Calculated properties

| formula | symmetry | theory | remark | result |
|---|---|---|---|---|
| MgCo4(P2O7)4 | P1 | HSE06 | - | calculated min. direct gap 0.97 eV |
| NbW3Mo8 | Cmmm | r2SCAN | - | CIELAB lightness 81; a* value 2; CIELAB b* (+ yellow, − blue) -1; C*ab 2 |
| Bi2PtIrO8 | P2/m | r2SCAN | - | plasma energy ħω_p 2.65 eV; square root of the mean-square Fermi velocity 4.72 ×10⁵ m/s; ρ0 × λ 34.7 ×10⁻¹⁶ Ω m²; minimum plasma energy ħω_p 0.85 eV; largest principal plasma frequency 4.03 eV; product of resistivity and electron mean free path along the most favourable axis 15.8 ×10⁻¹⁶ Ω m² |
| BaAg3As2 | C2/m | r2SCAN | - | unscreened free-electron (Drude) plasma energy 2.22 eV; smallest eigenvalue of the unscreened plasma frequency tensor 1.24 eV; lowest plasmon excitation energy 11.70 eV; fraction of incident sunlight absorbed by an opaque specimen 59 %; VLT (10 nm film) 30 %; width of the hyperbolic frequency range 0.00 eV |
| Na2CrZrSe4 | P2/m | r2SCAN | - | magnetisation μ0M 0.26 T; spin polarization at the Fermi level 83 % |
| TiMoRe | Cmcm | r2SCAN | - | DOS(EF) (with SOC) 0.43 per eV per atom |
| Na4NiPoO6 | P-1 | r2SCAN+U | - | Weiss temperature θW 17 K |
| YRh2PdB | P4/mmm | r2SCAN | - | mean ε2 over 800–2500 nm (interband only, no Drude term) 20 |
| YSc4Se6 | Cmcm | r2SCAN | - | Y 4d electron count per atom (filled states) 1.8; Sc 3d electron count per atom (filled states) 1.9; DOS-weighted average of E − EF over occupied Sc 3d states -3.41 eV; Se 4p electron count per atom (filled states) 4.7; DOS-weighted average of E − EF over occupied Se 4p states -4.61 eV |
| Na4AgVCl8 | Cmmm | r2SCAN+SOC | - | Ag orbital magnetic moment (spin quantization axis along a) 0.006 μB; V orbital magnetic moment (spin quantization axis along a) -0.037 μB; orbital moment μL of Ag for spins parallel to the c axis 0.005 μB; orbital moment μL of V for spins parallel to the c axis -0.035 μB |
| Fe5Co6Zn | Immm | r2SCAN | metallic, and in good metals electrons carry most of the heat | bulk-to-shear modulus ratio 1.79; longitudinal wave speed cL 6.53 km s⁻¹; speed of sound (transverse waves) 3.69 km s⁻¹; mean sound speed 4.11 km s⁻¹; Debye temperature θD 544 K; minimum lattice thermal conductivity κ_min 1.5 W/mK |
| NiSnF4 | P-1 | r2SCAN+U shifted to the HSE06 gap | - | 589 nm refractive index for polarization 39° off the c-axis 1.78; refractive index n at 20° from [100] (λ = 589 nm) 1.81; refractive index at 589 nm in a direction 9° from the b axis 1.89 |
| NbV3Cr4 | P4/mmm | r2SCAN | - | ΔEf 0.08 eV per atom |
| Sr2RuPtIn4 | Amm2 | r2SCAN | - | calculated E_gap 0.00 eV |
| NaPu(PO4)2 | C2/m | r2SCAN | - | average electron effective mass 39.00 m_e |
| AuGaI4 | I-4 | r2SCAN+rVV10 shifted to the HSE06 gap | - | RI at 589 nm (polarization ⊥ c) 2.41; c-axis refractive index at 589 nm 2.43 |
| Mg2Cu2Ga3 | C2/m | r2SCAN | - | Cu NQCC (absolute value) 9.28 MHz; highest zero-field quadrupole resonance frequency of the Cu nuclei 4.80 MHz |
| Cu2CoMn3(PO4)6 | P1 | r2SCAN+U | - | magnetisation μ0M 0.056 T |
| Ba3Zn2In2Ge4 | P-3m1 | r2SCAN | - | spectral position of the reflectivity minimum 490 nm; R_min at the reflectivity dip 42 % |
| CaYAuTe3 | Pnma | r2SCAN+rVV10 | - | E(VB) − E(VB−1) 0.00 eV |
| RbAgPuBr6 | P-31c | r2SCAN+U | - | ΔEf -1.44 eV per atom |
| LiEuYS3 | C2/m | HSE06 | - | calculated min. direct gap 0.90 eV |
| BaPdSnSb | Cmcm | r2SCAN+rVV10 | - | compression modulus 61 GPa |
| Ti4InGa5 | P4/m | r2SCAN | - | plasma energy ħω_p 3.31 eV; square root of the mean-square Fermi velocity 3.55 ×10⁵ m/s; ρ0 × λ 16.9 ×10⁻¹⁶ Ω m²; minimum plasma energy ħω_p 2.77 eV; largest principal plasma frequency 3.56 eV; product of resistivity and electron mean free path along the most favourable axis 15.6 ×10⁻¹⁶ Ω m² |